aqueous equilibrium [Ni(H2O)6]²⁺ + C10H12N2O8⁴⁻ ⇌ [Ni(C10H12N2O8)(H2O)]²⁻ + 5 H2O, ligand, in any protonation state: ethylenediaminetetraacetate
functional: PBE0-D3(BJ)/SMD//B3LYP-D4 with 12 explicit outer waters
remark: the same calculation in ωB97M-V/SMD missed its lab check; the method's mean absolute error on like measurements is 2.2 log units; a species may have a lower form
log10 of the binding constant at 25 °C: 36.9

the aqueous equilibrium [Co(NH3)4(H2O)2]³⁺ + NH3 ⇌ [Co(NH3)5(H2O)]³⁺ + H2O
functional: PBE0-D3(BJ)/SMD//B3LYP-D4 with 12 explicit outer waters
remark: the same calculation in ωB97M-V/SMD missed its lab check; the method's mean absolute error on like measurements is 2.2 log units
log10 of the binding constant at 25 °C: 4.8

the aqueous equilibrium [Au(H2O)4]³⁺ + C6H4N3⁻ ⇌ [Au(C6H5N3)(OH)(H2O)2]²⁺ + H2O, ligand, in any protonation state: benzotriazole
functional: ωB97M-V/C-PCM//B3LYP-D4 with no outer waters
remark: the same calculation in ωB97M-V/SMD missed its lab check
log10 of the binding constant at 25 °C: 58.5

the aqueous equilibrium [Cu(NO3)(H2O)5]⁺ + NO3⁻ ⇌ [Cu(NO3)2(H2O)4] + H2O, ligand, in any protonation state: nitrate
functional: LC-ωPBE-D3(BJ)/SMD//B3LYP-D4 with no outer waters
remark: the same calculation in ωB97M-V/SMD missed its lab check; the method's mean absolute error on like measurements is 8.8 log units
log10 of the binding constant at 25 °C: 0.6

[Au(H2O)4]³⁺(aq) + C5H7O2⁻(aq) ⇌ [Au(C5H7O2)(H2O)3]²⁺(aq) + H2O, ligand, in any protonation state: acetylacetonate
functional: LC-ωPBE-D3(BJ)/SMD//B3LYP-D4 with no outer waters
remark: the same calculation in ωB97M-V/SMD missed its lab check; the method's mean absolute error on like measurements is 8.8 log units; a structure keeps a stray imaginary mode
log10 of the binding constant at 25 °C: 49.0

ligand-exchange equilibrium [Ga(H2O)6]³⁺ + C3H5O3⁻ ⇄ [Ga(C3H5O3)(H2O)4]²⁺ + 2 H2O in aqueous medium, ligand, in any protonation state: L-lactate
functional: r2SCAN-D4/SMD//B3LYP-D4 with 12 explicit outer waters
remark: the same calculation in ωB97M-V/SMD missed its lab check; the method's mean absolute error on like measurements is 1.9 log units
log10 of the binding constant at 25 °C: 7.2

formation of [Ni(C3H4N2)(OH)(H2O)4]⁺ from [Ni(H2O)6]²⁺ and C3H3N2⁻ with release of H2O in aqueous solution, ligand, in any protonation state: imidazole
functional: LC-ωPBE-D3(BJ)/SMD//B3LYP-D4 with no outer waters
remark: the same calculation in ωB97M-V/SMD missed its lab check; the method's mean absolute error on like measurements is 8.8 log units
log10 of the binding constant at 25 °C: 12.7

[In(H2O)6]³⁺(aq) + H2PO2⁻(aq) ⇌ [In(H2PO2)(H2O)5]²⁺(aq) + H2O, ligand, in any protonation state: hypophosphite
functional: ωB97M-V/C-PCM//B3LYP-D4 with no outer waters
remark: the same calculation in ωB97M-V/SMD missed its lab check
log10 of the binding constant at 25 °C: 19.4